{"compound": "AlH2Cp adsorbed on Al-terminated Al3Ti(110)", "method": "detailed balance with unit sticking on rev-vdW-DF2", "remark": "this method missed its lab check on binding energies", "log10 of the rate constant for desorption in s⁻¹ at 200 °C": -5.3, "log10 of the rate constant for desorption in s⁻¹ at 300 °C": -1.2, "log10 of the rate constant for desorption in s⁻¹ at 400 °C": 1.6}
{"compound": "Cu-doped Pt(111) (one substitutional dopant, site 2.3 Å below the surface)", "method": "rev-vdW-DF2", "remark": "this method missed its lab check on pure metals", "Cu_Pt defect formation energy with chemical potentials from solid Cu and solid Pt [eV]": -0.55, "E_segr from a like site at 4.6 Å depth to this site (negative if exothermic) [eV]": -0.07}
{"compound": "amorphous SiO2 functionalized with Si-CH3 at 4.1 groups per nm²", "system": "etch step (*O)2Si(CH3)2 + H2O(g) → (*O)2Si(CH3)(OH) + CH4(g) (H2O replacing CH3), cleavage of the 1.85 Å bond of the Si initially coordinated by O at 1.64 and 1.65 Å and C at 1.84 and 1.85 Å, cell area 1.45 nm²", "method": "rev-vdW-DF2//r2SCAN+rVV10", "remark": "not checked against measurements; a better way to the gas may need less; may include the release of crowding strain; one patch of a glass that a learned potential made; one site of one small amorphous model", "energy required to desorb the volatile reaction product [eV]": 0.26}
{"compound": "vacuum-separated HfO2 (010) slab containing 6 cation planes and constructed from the non-centrosymmetric orthorhombic structure (space group Pca2_1)", "system": "bulk P along [001], NH3 surface density of 1 per 26 Å² on each of the two faces", "method": "HSE06 on r2SCAN+rVV10 geometries", "remark": "not checked against measurements; sensitive to the arrangement of H; the k-mesh can miss a band edge", "energy from the valence band maximum to the vacuum level (average of both surfaces) [eV]": 6.00, "electron affinity referenced to the mean vacuum level of the two surfaces [eV]": 0.87, "calculated energy band gap (counting any surface states) [eV]": 5.13}
{"compound": "zinc(II) oxide", "space_group": "#186", "system": "wurtzite, uniaxial tension along [10-10], all other stress components relaxed", "method": "RPBE", "tensile stress (true) at 1% extension [GPa]": 1.18, "tensile stress (true) at 2.5% extension [GPa]": 2.97, "tensile stress (true) at 5% extension [GPa]": 6.09, "tensile stress (true) at 7.5% extension [GPa]": 9.18, "tensile stress (true) at 10% extension [GPa]": 12.2, "tensile stress (true) at 12.5% extension [GPa]": 15.0}
{"compound": "gas-phase reaction CH3N(CH3)CH2CHCH2 → CH3N(CH3)CHCHCH2 + H", "method": "ωB97M-V//PBE0-D3(BJ)", "remark": "not checked against measurements", "ΔHr(T = 298 K) [kJ/mol]": 325.4}
{"compound": "CoSi2", "space_group": "Fm-3m", "system": "dissolved Mg, rich limits set by the pure elements or spontaneous vacancies, ignoring other compounds", "method": "optB86b-vdW on r2SCAN geometries", "remark": "not checked against measurements", "Q_int (equilibrium, Co-rich, from the most stable site) [eV]": 3.21, "Q_int (equilibrium, Si-rich, from the most stable site) [eV]": 2.54}
{"compound": "WOI3 adsorbed on W(110)", "method": "optB88-vdW//rev-vdW-DF2", "remark": "the same calculation in rev-vdW-DF2 missed its lab check on binding energies; some starts fell apart, so it may be short-lived", "Gibbs free energy change on adsorption (harmonic) at 200 °C and 10 Pa [eV]": -4.41, "Gibbs free energy change on adsorption (harmonic) at 300 °C and 10 Pa [eV]": -4.10, "Gibbs free energy change on adsorption (harmonic) at 400 °C and 10 Pa [eV]": -3.78}
{"compound": "amorphous In-Ga-Zn oxide (In:Ga:Zn = 3:2:1)", "system": "17 non-hydroxyl O atoms (those within 4 Å of the defect) at an O vacancy holding two H (charge +2; as one H on metal and a hydroxyl; the missing O was bonded to 2 In, 1 Ga and 1 Zn; nearest metals Ga at 1.9 Å, Zn at 2.4 Å, In at 2.7 Å, In at 3.0 Å and In at 3.7 Å)", "method": "r2SCAN meta-GGA", "remark": "not checked against measurements; a learned potential made the glass; without the cell's charged background, about 0.2 eV higher per unit of positive charge", "initial-state ⟨EB(defect) − EB(no defect)⟩ for the O 1s level of the same atoms [eV]": 0.22}
{"compound": "Cl-substituted In2O3 (Ia-3, 2.08% of O atoms replaced, dopant density 9.5×10²⁰ cm⁻³)", "system": "periodic array of neutral dopants, at the undoped r2SCAN lattice, site symmetry 1", "method": "r2SCAN meta-GGA", "remark": "not checked against measurements", "average Cl nearest-neighbor distance [Å]": 2.517, "smallest interatomic separation between Cl and its nearest neighbors (NN) [Å]": 2.403, "maximum Cl–ligand bond length [Å]": 2.648, "shift of Cl away from its nominal lattice site [Å]": 0.33, "mean NN distance dNN of the replaced atom (undoped host) [Å]": 2.188}
{"compound": "Mo(110) (clean surface)", "system": "reaction MoO2Cl2 → MoO2Cl2* (between the inhibitors) at a full inhibitor layer of C6H6 (bound by C6H6 → C6H5* + ½ H2; 2.6 per nm²), 1.54 nm² supercell, gas pressure 10 Pa", "method": "transition-state theory on r2SCAN+rVV10", "remark": "not checked against measurements; from a constrained structure, not a true saddle; the inhibitors move aside, over an unknown barrier; the product can fall back, so it assumes a further step that takes 1 s; the top may be a constrained point on the way into the layer; with estimated vibrations", "log10 of the site-normalized net reaction rate in s⁻¹ at 250 °C, with competing channels neglected": 4.2, "log10 of the site-normalized net reaction rate in s⁻¹ at 400 °C, with competing channels neglected": 1.5, "log10 of the site-normalized net reaction rate in s⁻¹ at 550 °C, with competing channels neglected": -1.4}
{"compound": "osmium", "space_group": "#194", "system": "freestanding [0001]-oriented nanowire, 0.64 nm in diameter,, 10 atoms/cell, 300 K, I ∥ wire axis", "method": "PBEsol + non-self-consistent spin-orbit coupling on rescaled r2SCAN geometries", "remark": "not checked against measurements; functionals differ widely on its moments; run without spin, though it may be magnetic", "conductance in the ballistic limit [G₀]": 4.95, "Sharvin conductance per unit cross section GSh/A [×10¹⁵ S/m²]": 1.19, "(G_bal/A)/(G_bal/A)_bulk": 0.851, "σ/σ_bulk (same constant τ)": 0.345}